DFT results

Q: What does r2SCAN+rVV10 give for Te substituting for Sc in zircon-type ScVO4 (space group I41/amd) (1 in 8)?
A: The calculated E_LUMO − E_HOMO is 0.710 eV.

Q: What does r²SCAN give for Au_Sc in wolframite-type ScNbO4 (space group P2/c, monoclinic) (sublattice concentration 1/4)?
A: The calculated E_LUMO − E_HOMO is 0.563 eV.

Task: estimate the GW (G0W0 from r2SCAN) result for Ge7S2Se4Te (space group Cm, monoclinic) (remark: doubtful).
Answer: calculated E_LUMO − E_HOMO 0.180 eV

Q: What does r²SCAN give for V_Se^0 (site 1 of 3) in Mo2Se3Te (space group R3m, rhombohedral) (24-atom simulation cell)?
A: The calculated E_LUMO − E_HOMO is 0.163 eV.

Task: estimate the SG4 result for In_Zn (next to 1 Se and 3 Te) in HgZn3SeTe3 (space group Amm2, orthorhombic) (sublattice concentration 1/12).
Answer: calculated E_LUMO − E_HOMO 0.000 eV

Q: What does GGA-PBEsol give for Sn_S in PtS (space group P42/m, tetragonal) (sublattice concentration 1/16)?
A: The calculated E_LUMO − E_HOMO is 0.109 eV.

Q: What does LDA give for In5AsSb4 (space group Cm, monoclinic)?
A: The calculated E_LUMO − E_HOMO is 0.000 eV.

Q: What does HSE06 give for Fe_Cu in CuWO3F2 (space group P21/m, monoclinic) (sublattice concentration 1/4)?
A: The calculated E_LUMO − E_HOMO is 0.438 eV, the total spin moment per cell is 7 Bohr magnetons and the maximum site-projected spin moment is 4.247 Bohr magnetons.

Task: estimate the HSE06 result for Li_V in wolframite-type InVO4 (sublattice concentration 1/4).
Answer: calculated E_LUMO − E_HOMO 0.270 eV, total spin moment per cell 4 Bohr magnetons and maximum site-projected spin moment 0.605 Bohr magnetons

Q: What does DD-RSH-CAM give for Bi substituting for Sn in Al2SnWO8 (space group Cm) (1 in 4)?
A: The calculated E_LUMO − E_HOMO is 2.555 eV, the total spin moment per cell is 1 Bohr magnetons and the maximum site-projected spin moment is 0.216 Bohr magnetons.

Q: What does GGA-PBEsol give for Tl_In in chalcopyrite CuInS2 (25% Tl substitution)?
A: The calculated E_LUMO − E_HOMO is 0.000 eV.

Task: estimate the HSE06 result for Mo_Cu in Cu3N (space group Pm-3m, cubic) (sublattice concentration 1/24).
Answer: calculated E_LUMO − E_HOMO 0.108 eV and total spin moment per cell 1 Bohr magnetons

Task: estimate the r2SCAN+rVV10 result for As_Se in Sc2SSe2 (space group Immm, orthorhombic) (10% As substitution).
Answer: calculated E_LUMO − E_HOMO 0.000 eV

Task: estimate the HSE06 result for V_As^0 (site 2 of 3) in Ga2Al4As3Sb3 (space group Pm, monoclinic) (24-atom simulation cell).
Answer: calculated E_LUMO − E_HOMO 0.000 eV

Task: estimate the DD-r2SCANH result for Na_Mo in ZnMoO4 (space group P2/c, monoclinic) (sublattice concentration 1/4).
Answer: calculated E_LUMO − E_HOMO 0.590 eV, total spin moment per cell 5 Bohr magnetons and maximum site-projected spin moment 1.025 Bohr magnetons

Q: What does DD-r2SCANH give for P_S (next to 1 Cd and 3 Mg) in Mg2Cd3S3Se2 (space group Cm, monoclinic) (sublattice concentration 1/9)?
A: The calculated E_LUMO − E_HOMO is 1.210 eV, the total spin moment per cell is 1 Bohr magnetons and the maximum site-projected spin moment is 0.478 Bohr magnetons.

Q: What does HSE12 give for Cu2WO5 (space group C2/m, monoclinic)?
A: The calculated E_LUMO − E_HOMO is 3.912 eV and the maximum site-projected spin moment is 0.798 Bohr magnetons.

Q: What does HSE12 give for Sr_Ba (10-fold site) in Ba3VO5 (space group I4/mcm, tetragonal) (sublattice concentration 1/12)?
A: The calculated E_LUMO − E_HOMO is 3.081 eV, the total spin moment per cell is 4 Bohr magnetons and the maximum site-projected spin moment is 0.914 Bohr magnetons.

Q: What does M06-SX give for a neutral Te vacancy (site 2 of 4) in Pb2SnSeTe2 (space group P1) (24-atom cell)?
A: The calculated E_LUMO − E_HOMO is 0.099 eV.

Q: What does vdW-DF2 give for Bi_Se (site 3 of 3) in ZrSe3 (space group P21/m, monoclinic) (16.7% Bi substitution)?
A: The calculated E_LUMO − E_HOMO is 0.000 eV.

Q: What does LDA give for In4Ga2AsSb5 (space group P3m1, trigonal)?
A: The calculated E_LUMO − E_HOMO is 0.000 eV.

Q: What does HSE06+D3(BJ) give for Be_Se (site 1 of 2) in rhombohedral InSe (sublattice concentration 1/14)?
A: The calculated E_LUMO − E_HOMO is 0.662 eV, the total spin moment per cell is 2 Bohr magnetons and the maximum site-projected spin moment is 0.413 Bohr magnetons.

Task: estimate the GGA-PBEsol result for C_N in In4NAs3 (space group P-4m2, tetragonal) (sublattice concentration 1/4).
Answer: calculated E_LUMO − E_HOMO 0.000 eV

Q: What does GGA-PBEsol give for Ir_Pb (6-fold site) in minium (Pb3O4) (sublattice concentration 1/12)?
A: The calculated E_LUMO − E_HOMO is 0.000 eV.

Task: estimate the HSE06 result for ZnVF5 (space group C2/c, monoclinic).
Answer: calculated E_LUMO − E_HOMO 3.553 eV and maximum site-projected spin moment 1.879 Bohr magnetons

Q: What does GAM give for H_i^0 in MnCl2Br2 (space group P-1, triclinic) (30-atom simulation cell)?
A: The calculated E_LUMO − E_HOMO is 0.122 eV.

Task: estimate the MN12-SX result for CaAs2 (space group Pnma, orthorhombic).
Answer: calculated E_LUMO − E_HOMO 0.142 eV

Task: estimate the LC-ωPBE result for Zn_Au (site 2 of 2) in ScAuO3 (space group Cmmm, orthorhombic) (sublattice concentration 1/6).
Answer: calculated E_LUMO − E_HOMO 5.938 eV, total spin moment per cell 1 Bohr magnetons and maximum site-projected spin moment 0.258 Bohr magnetons

Task: estimate the r2SCAN+D4 result for Ca3Cu2Zn2P4 (space group P-3m1, trigonal).
Answer: calculated E_LUMO − E_HOMO 0.184 eV

Task: estimate the r2SCAN+rVV10 result for Hg_In (site 3 of 4) in In4Ga2AlP7 (space group R3m, rhombohedral) (sublattice concentration 1/12).
Answer: calculated E_LUMO − E_HOMO 0.000 eV

Task: estimate the N12 result for Zr_Nb (site 1 of 2) in NbS3-I (sublattice concentration 1/8).
Answer: calculated E_LUMO − E_HOMO 0.000 eV

Task: estimate the r²SCAN result for Sn_Bi in GdBi2O4Cl (space group P4/mmm, tetragonal) (biaxial ε∥ = -3% on (001), 12.5% Sn).
Answer: calculated E_LUMO − E_HOMO 0.943 eV